Calculated properties

## encounter complex for gas-phase conversion of IrF<sub>6</sub> and Al(C<sub>2</sub>H<sub>5</sub>)<sub>3</sub> into Ir(C<sub>2</sub>H<sub>5</sub>)F<sub>5</sub> and Al(C<sub>2</sub>H<sub>5</sub>)<sub>2</sub>F by ligand exchange, quartet
PW6B95-D3(BJ)//ωB97X-D3(BJ) results
remark: not checked against measurements; strong spin-orbit coupling is left out
relative enthalpy at 298 K (vs. separated reactants): -287.3 kJ mol⁻¹

## porous organosilicate glass (SiCOH) with two methyl groups to three Si (modelled as Si27C18O45H54), reaction Si-CH3 + H2O → Si-OH + CH4 of one molecule with one Si-CH3 bond, at one 1.84 Å bond picked for a low product, with the attacked Si bonded to 3 O and 1 C, and the leaving C to 3 H and 1 Si at angles of 110°, 111° and 111° to the bond
r²SCAN+rVV10 results
remark: barely checked against measurements; the glass is a bond-switching model; probably about 0.2 eV too low, to judge by coupled cluster on molecules
E<sub>TS</sub> (vs. free gas + empty glass): 1.75 eV
energy barrier relative to the most stable pre-reaction complex at the bond: 2.02 eV

## a-MoO<sub>3</sub> with 4.1 OH/nm² (Mo native oxide model), HfCl4 adsorbed, 1.46 nm² cell
HSE06-D3(BJ)//r²SCAN+rVV10 results
remark: not checked against measurements; one patch of a glass that a learned potential made
energy of molecular adsorption, with negative values meaning bound: -1.10 eV

## (Sc, Nb) co-doped monoclinic HfO<sub>2</sub> (P21/c) with 3.12% Sc and 3.12% Nb on the cation sites, stress-free, one quasi-random Hf30ScNbO64 cell
r²SCAN results
remark: not checked against measurements
shortest pseudocubic lattice parameter: 5.108 angstrom
intermediate axis length of the pseudocubic unit cell: 5.176 angstrom
long-axis lattice parameter of the pseudocubic cell: 5.291 angstrom

## low-density amorphous InGaZnO<sub>4</sub> (5.24 g/cm³), Zn atom (bonded to 4 O; 3.16 Å from the defect) at an O vacancy (charge 0; the missing O was bonded to 1 Ga and 2 Zn; nearest metals Ga at 1.4 Å, Zn at 1.6 Å, Zn at 2.4 Å, Zn at 3.2 Å and In at 3.5 Å)
r²SCAN results
remark: not checked against measurements; a learned potential made the glass; with the core hole its sign may differ
initial-state zinc 1s core-electron binding energy minus its mean value in the film without defects: -0.01 eV
ΔE<sub>B</sub>(Zn 1s, initial state) with respect to the same site in the defect-free cell: 0.06 eV

## monoclinic HfO<sub>2</sub>, Ni<sub>Hf</sub>, net spin 1 μB at charge +1 and 2 μB at charge 0
HISS results
remark: the same atoms are lower as another defect; the spin is unsure; such values missed their lab check
E<sub>em</sub>^vert (e⁻ capture, initial q = +1): 4.46 eV

## bare Mo(110), surface Mo atom (bonded to 10 Mo, and to C and Mo of the adsorbate; level with the adsorbate-free surface's top heavy atom) beside the adsorbed product of the step Mo(CO)6 → Mo(CO)5* + CO*, coverage 0.89 per nm²
RPBE ΔSCF on r²SCAN+rVV10 geometries results
remark: its lab check passed, but had no case like this; the product may have lower forms
Mo 3d5/2 BE (vs. E<sub>F</sub>, one-point calibration to experiment): 227.69 eV
molybdenum 3d5/2 core-electron binding energy shift (ΔCEBE) from the same level in the substrate: -0.21 eV

## amorphous In-Ga-Zn oxide (In:Ga:Zn = 1:3:6), O atom (neighbours Ga at 1.86 Å (which has 4 O), Ga at 1.98 Å (4 O), Zn at 2.06 Å (4 O), Zn at 2.08 Å (4 O); 3.01 Å from the defect) at an O vacancy (charge 0; the missing O was bonded to 2 Ga and 1 Zn; nearest metals Ga at 1.3 Å, Ga at 1.7 Å, Zn at 2.3 Å, Ga at 3.1 Å and Zn at 3.1 Å)
r²SCAN with a full core hole results
remark: such values missed their lab check; a learned potential made the glass
ΔE<sub>onset</sub> (O K-edge XAS, relative to the same atom without the defect): 0.16 eV
centre-of-gravity shift of the O K-edge absorption spectrum with respect to the same atom in the defect-free cell: -0.04 eV

## bilayer of α-In2Se3-type In2S3 (fourfold side down) on α-In2Se3-type In2S3 (fourfold side up) midway between AcBbA BaAcB and AcBbA CbBaC stacking, sites lettered from the bottom, anions in capitals
HSE06-D3(BJ) on r²SCAN+rVV10 geometries results
remark: not checked against measurements; a layer's own planes slip at some shifts, so it may keep its form only by symmetry; sensitive to the layer spacing, which this method didn't relax
energy relative to AcBbA BaAcB stacking: 26.90 meV per unit cell

## the gas-phase ligand exchange HfCl4 + Al(C2H5)3 → Hf(C2H5)Cl3 + Al(C2H5)2Cl
transition-state theory with Eckart tunneling on ωB97M-V//ωB97X-D3(BJ) results
remark: not checked against measurements; a lower saddle may exist; overstated, as the saddle lies below the reactants
log10 rate constant (cm3 molecule-1 s-1, 100 °C, high-P limit): -13.0
log10 rate constant (cm3 molecule-1 s-1, 200 °C, high-P limit): -13.5
log10 rate constant (cm3 molecule-1 s-1, 300 °C, high-P limit): -13.7
log10 rate constant (cm3 molecule-1 s-1, 400 °C, high-P limit): -13.9

## CuAl<sub>2</sub> (I4/mcm), free-standing 1.1 nm thick (100) film, 11 atomic layers, both faces Al-terminated and cut 1.09 Å above the next Al layer
RPBE on rescaled r²SCAN geometries results
remark: not checked against measurements
energy per atom relative to the bulk crystal at 0 K (excess atoms referenced to Al metal): 0.183 eV/atom
excess energy per unit nominal surface area at 0 K with metallic aluminum as the reference for surplus atoms: 1.08 J/m²

## PtSi growth on Si-terminated PtSi(011) (unit cell with b < a < c) by thermal ALD with PtCl2(CO)2 dosed first and SiH2I2 second, doses: 10 Pa for 2 s then 100 Pa for 10 s, with 5 s purges
a mean-field microkinetic model on rev-vdW-DF2 (worse than guessing on published processes) results
remark: this model missed its lab check; growth from the precursor alone may be false; the model has no sink for the precursor's carbon, so any that stays limits growth; some by-products' volatility is assumed; saturation is unsure, as dense layers rebuild the surface; no growth of PtSi; that may be false, as this functional puts deposition too far uphill
net Pt loading per cycle at T = 300 °C: 0.067 atoms/nm²
net Si loading per cycle at T = 300 °C: 0.033 atoms/nm²

## Ir (Fm-3m), N-N pair (interstitial N), 108-site supercell
r²SCAN results
remark: not checked against measurements; the interaction reaches far, so further shells and periodic images may matter; only an order of magnitude, with no vibrational entropy
log₁₀ K<sub>eq</sub> for the pairing reaction X + Y ⇌ XY at 100 °C (dilute limit, concentrations normalized per host atom): 4.4
log₁₀ K<sub>eq</sub> for the pairing reaction X + Y ⇌ XY at 400 °C (dilute limit, concentrations normalized per host atom): 2.4

## Pd<sub>3</sub>B (Pnma), r2SCAN structure, axes c < a < b
r²SCAN with spin–orbit coupling + Boltzmann transport with a constant mean free path results
remark: not checked against measurements
transverse orbital magnetoresistance Δρ/ρ at Bλ = 100 T nm (averaged over three axes): 3.2 %
transverse orbital magnetoresistance Δρ/ρ at Bλ = 1000 T nm (averaged over three axes): 58 %
longitudinal orbital magnetoresistance Δρ/ρ at Bℓ = 100 T nm, averaged over three axes: 1.2 %
longitudinal orbital magnetoresistance Δρ/ρ at Bℓ = 1000 T nm, averaged over three axes: 20 %

## Ti_2 on TiN(111) with the next N plane completely substituted by O, unreacted with the surface
RPBE results
remark: the same calculation in r2SCAN+rVV10 missed its lab check; an idealized termination
energy of the heaped or upright form less the flat-lying form: 2.63 eV

## monoclinic (P21/c) HfO2 with La on 6.25% of the cation sites and W on 3.12% of the cation sites, stress-free, one quasi-random Hf29La2WO64 cell
r²SCAN+rVV10 results
effective coordination of O atoms: 3.3
average length of bonds to O: 2.127 angstrom

## 12.5 cat.% Nb-doped tetragonal ZrO<sub>2</sub> (P42/nmc) with compensating vacancies on 3.12% of cation sites, stress-free, one quasi-random Zr27Nb4O64 cell
r²SCAN results
remark: the same calculation in r2SCAN+rVV10 missed its lab check
energy difference from the polar Pca2_1 phase, E − E(Pca2_1): 15.5 meV per formula unit

## AlSb (F-43m), C<sub>Al</sub>, charge +1, no free-carrier scattering
HSE06 (partly with r²SCAN force constants) + T-matrix and Boltzmann transport results
remark: the same calculation in r2SCAN missed its lab check on dopants that give free carriers; the defect's scattering is probably a little low
phonon thermal conductivity at room temperature and a defect density of 1 × 10¹⁷ cm⁻³: 68.4 W m⁻¹ K⁻¹
lattice component of the thermal conductivity at room temperature with 1 × 10¹⁸ defects per cm³: 66.9 W m⁻¹ K⁻¹
κ<sub>ph</sub> (T = 300 K, n<sub>def</sub> = 1 × 10¹⁹ cm⁻³): 56.5 W m⁻¹ K⁻¹
lattice thermal conductivity at room temperature for a defect concentration of 1 × 10²⁰ cm⁻³: 32.5 W m⁻¹ K⁻¹
lattice thermal conductivity κ<sub>L</sub> (300 K, 1e21 defects/cm³): 14.5 W m⁻¹ K⁻¹

## a-In<sub>2</sub>O<sub>3</sub>:O_i, at a site where it rests at charge 0 as a peroxide ion, with O bonded to In at 2.21 Å, In at 2.45 Å, In at 2.57 Å, and O bonded to In at 2.18 Å, In at 2.23 Å, Fermi level at the conduction band minimum, against ½O2
HSE06 (relaxed in HSE06) results
remark: a learned potential made the glass; not checked against measurements, and a related check on crystals missed; one site in one model; a lower form of another sort isn't counted; the glass itself moved as HSE06 relaxed it
E<sub>form</sub>, charge state -1: 0.50 eV

## Σ39 (752)[-111] symmetric tilt grain boundary in fcc Al
r²SCAN results
shortest Al-Al contact: 2.55 angstrom

## adsorbed CHNH<sub>2</sub> on Ru(10-11)
RPBE//rev-vdW-DF2 results
remark: the same calculation in rev-vdW-DF2 missed its lab check
E<sub>form</sub> (ref. CH<sub>4</sub>(g), NH<sub>3</sub>(g), H<sub>2</sub>(g)): 1.12 eV

## S at the Pd site of monolayer PdS<sub>2</sub> in the pentagonal phase (free-standing)
rev-vdW-DF2 results
ground-state charge for electron chemical potential at midgap: 0.00 e

## ligand-exchange pathway from SiH<sub>3</sub>N(CH<sub>3</sub>)<sub>2</sub> + BCl<sub>3</sub> to SiH<sub>2</sub>ClN(CH<sub>3</sub>)<sub>2</sub> + BHCl<sub>2</sub> in the gas phase
ωB97M-V//ωB97X-D3(BJ) results
remark: not checked against measurements
ΔH‡ (298 K, singlet path, vs. separated reactants): 39.5 kJ mol⁻¹

## ordered Hf<sub>0.5</sub>Zr<sub>0.5</sub>O<sub>2</sub> (P-1), C<sub>O</sub>, an ordered alloy, on the 2i site with 1 Hf + 2 Zr + 1 O neighbours at a mean 2.20 Å
DD-RSH-CAM results
remark: a further charge may be stable
most positive thermodynamically stable charge state: 6 e
lower end of the stable charge-state range: -2 e